Computed values

Formula & Space group & Functional & Result \\
\hline
trigonal VNb₂Hf₂N₅ & P3m1 & GGA-PBEsol & volume 10.6 Å³ per atom \\
CaPdO3 & P6322 & PBEsol+DMFT & theoretical band gap 2.64 eV \\